Calculated properties

| Crystal | Symmetry | Method | Remark | Energy of mixing ΔE_mix (reference states: Ni2MnSn and Ni2MgSn, both in space group Fm-3m) [meV per atom] |
|---|---|---|---|---|
| Sn2MnMgNi4 | P4/mmm | r2SCAN | doubtful: it includes the strain energy of another functional's geometry | 2.327 |